First-principles data

non-crystalline Si$_{3}$N$_{4}$ with 4.3 surface NH$_{2}$ and 4.3 surface NH per square nanometer, reaction [C2H4S2]H* + Hf(NMe2)4 → [C2H4S2]Hf(NMe2)3* + HNMe2 (Hf(NMe2)4 = tetrakis(dimethylamido)hafnium) at a full inhibitor layer of 1,2-ethanedithiol (bound by ethanedithiol + NH2* → C2H5S2* + NH3; 3.4 per nm²), 1.16 nm² surface unit cell, gas-phase pressure of 10 Pa
functional: transition-state theory on ωB97M-V//r²SCAN+rVV10
remark: not checked against measurements; its edge-sharing tetrahedra may be unusually reactive; one patch of a glass that a learned potential made; the reference layer relaxed to a lower form; the slab has a lower form; the top may be a constrained point on the way into the layer; with estimated vibrations
log10 of the net rate per site in s⁻¹ at 150 °C, for this reaction in the absence of competing ones: 3.9
log10 of the net rate per site in s⁻¹ at 250 °C, for this reaction in the absence of competing ones: 2.8
log10 of the net rate per site in s⁻¹ at 350 °C, for this reaction in the absence of competing ones: 1.9

bare TiN(100), reaction Mo(CO)6 → Mo(CO)5* + CO* at a full inhibitor layer of bis(dimethylamino)dimethylsilane (bound by SiMe2(NMe2)2 → SiC4H12N* + C2H6N*; 1.1 per nm²), less one molecule per cell,, 1.78 nm² cell, gas at 10 Pa
functional: transition-state theory on r²SCAN+rVV10
remark: not checked against measurements; from a constrained structure, not a true saddle; its electronic state is in doubt; with estimated vibrations
Arrhenius activation energy for reaction from the adsorbed state (250 °C): 0.29 eV
log10 of the prefactor of the reaction from the adsorbed state in s⁻¹ at 250 °C: 13.1
decadic logarithm of the rate coefficient in s⁻¹ for reaction out of the adsorbed state at 250 °C: 10.3
log10 k$_{r}$ (reverse reaction, k$_{r}$ in s⁻¹) at 250 °C: 7.9
base-10 logarithm of the per-site forward rate in s⁻¹ at 250 °C, assuming no reverse reaction: 4.2

(101)-oriented α-cristobalite SiO$_{2}$ capped with 4.9 OCH$_{3}$ per nm² of surface, MoOCl4 adsorbed, 1.63 nm² surface unit cell, gas-phase pressure of 10 Pa
functional: transition-state theory on rev-vdW-DF2//r²SCAN+rVV10
remark: not checked against measurements
log10 θ$_{eq}$ of the intact molecule at 250 °C, neglecting reactions: -9.4

amorphous Al$_{2}$O$_{3}$ film surface with an areal OH density of 7.2/nm², reaction O-H* + MoO2Cl2 → O-MoO2Cl* + HCl at a full inhibitor layer of pinacolborane (bound by HBpin + H* → BC6H12O2* + H2; 2.7 per nm²), simulation cell cross-section 1.11 nm²
functional: ωB97M-V//r²SCAN+rVV10
remark: not checked against measurements; from a constrained structure, not a true saddle; one patch of a glass that a learned potential made; the slab has a lower form
apparent activation energy relative to the separated reactants: 0.40 eV
reaction barrier from the adsorbed state: 1.06 eV

pristine W(110), reaction C3H7O* + H2 → iPrOH + H* at a full inhibitor layer of isopropanol (bound by iPrOH → C3H7O* + ½ H2; 4.0 per nm²), simulation cell cross-section 1.48 nm²
functional: r²SCAN+rVV10
remark: this method missed its lab check on layers' densities and losses
reaction energy before product desorption, relative to the separated reactants: 0.14 eV
ΔE$_{rxn}$ (separated reactants → separated products): 0.72 eV
by-product desorption energy: 0.57 eV

clean a-HfO$_{2}$ surface, reaction Ru(tmm)(CO)3 → Ru(tmm)(CO)2* + CO (Ru(tmm)(CO)3 = tricarbonyl(trimethylenemethane)ruthenium) at a full inhibitor layer of (dimethylamino)trimethylsilane (bound by SiMe3(NMe2) → SiC3H9* + C2H6N*; 0.8 per nm²), 1.19 nm² surface unit cell, gas-phase pressure of 10 Pa
functional: transition-state theory on r²SCAN+rVV10
remark: not checked against measurements; one patch of a glass that a learned potential made; with estimated vibrations
Arrhenius activation energy for reaction from the adsorbed state (250 °C): 1.68 eV
log10 of the prefactor of the reaction from the adsorbed state in s⁻¹ at 250 °C: 13.1
decadic logarithm of the rate coefficient in s⁻¹ for reaction out of the adsorbed state at 250 °C: -3.1
log10 k$_{r}$ (reverse reaction, k$_{r}$ in s⁻¹) at 250 °C: 7.7
Arrhenius activation energy for desorption of the gaseous product at 250 °C: 0.23 eV
log₁₀ of the Arrhenius prefactor for desorption of the gaseous reaction product, in s⁻¹, at 250 °C: 15.0

amorphous MoO$_{3}$ with 4.1 OH/nm² (model of the native oxide on Mo), reaction RuCp2 → Ru(C5H5)* + C5H5* (RuCp2 = bis(cyclopentadienyl)ruthenium), 1.46 nm² surface unit cell, gas-phase pressure of 10 Pa
functional: transition-state theory on optB88-vdW//r²SCAN+rVV10
remark: r2SCAN+rVV10 missed its lab check on sticking probabilities; a higher saddle may lie on the way; a lower path may exist; a structure isn't fully relaxed; an electron probably moves on adsorption; its electronic state is in doubt; one patch of a glass that a learned potential made; the adsorbed molecule is an ion; the path was followed in a higher electronic state; the saddle covers only part of the step; with estimated vibrations
decadic logarithm of the rate coefficient in s⁻¹ for reaction out of the adsorbed state at 250 °C: -14.1

pristine Ru(0001), reaction CoCp2 → C10H9Co* + H* (by C-H scission; CoCp2 = bis(cyclopentadienyl)cobalt) at a full inhibitor layer of bis(dimethylamino)dimethylsilane (bound by SiMe2(NMe2)2 → SiC6H17N2* + ½ H2; 1.9 per nm²), less one molecule per cell,, simulation cell cross-section 1.57 nm²
functional: r²SCAN+rVV10
remark: not checked against measurements
apparent activation energy relative to the separated reactants: -1.13 eV
reaction barrier from the adsorbed state: 0.31 eV
shift of the transition-state energy by the inhibitor, inhibited less uninhibited surface, each at its best site: 0.49 eV
reaction energy before product desorption, relative to the separated reactants: -2.01 eV

Co native oxide surface model: wurtzite CoO(0001), 5.7 OH/nm², all bridging, reaction Ru(tmm)(CO)3 → Ru(tmm)(CO)2* + CO (Ru(tmm)(CO)3 = tricarbonyl(trimethylenemethane)ruthenium) at a full inhibitor layer of (dimethylamino)trimethylsilane (bound by SiMe3(NMe2) + H* → SiC3H9* + C2H7N; 2.8 per nm²), less one molecule per cell,, simulation cell cross-section 1.40 nm²
functional: r²SCAN+rVV10
d(Ru–O) of the reacting pair at the TS: 2.70 Å
d(Ru–C) of the reacting pair at the TS: 2.87 Å

amorphous WO3 with 4.1 OH per nm² (a model of tungsten's native oxide), carrying the product of O-H* + MoCp2H2 → O-MoH2(C5H5)* + CpH, H2 adsorbed, 1.46 nm² surface unit cell, gas-phase pressure of 10 Pa
functional: transition-state theory on HSE06-D3(BJ)//r²SCAN+rVV10
remark: not checked against measurements; one patch of a glass that a learned potential made
log10 θ$_{eq}$ of the intact molecule at 250 °C, neglecting reactions: -7.8

pristine Mo(110), reaction C5H14NSi* → CH2* + C4H12NSi* at a full inhibitor layer of (dimethylamino)trimethylsilane (bound by SiMe3(NMe2) → SiC5H14N* + ½ H2; 2.0 per nm²), simulation cell cross-section 1.54 nm²
functional: optB88-vdW//r²SCAN+rVV10
remark: r2SCAN+rVV10 missed its lab check on layers' densities and losses; the products may lie far above their lowest places
ΔE$_{rxn}$ (adsorbed products): -0.13 eV

Si(110) slab with one H adsorbed on each Si atom of the top layer, RuO4 adsorbed, simulation cell cross-section 1.25 nm²
functional: optB88-vdW//r²SCAN+rVV10
remark: not checked against measurements; a lower, reacted state exists; an electron probably moves on adsorption
molecular ΔE$_{ads}$ (negative for binding): -0.41 eV

pristine Cu(110), reaction [C6H6N]* + MoO2Cl2 → Cl* + [C6H6N]MoO2Cl at a full inhibitor layer of aniline (bound by aniline → C6H6N* + ½ H2; 3.7 per nm²), simulation cell cross-section 1.08 nm²
functional: r²SCAN+rVV10
remark: not checked against measurements; from a constrained structure, not a true saddle; the top may be a constrained point on the way into the layer
apparent activation energy relative to the separated reactants: -0.39 eV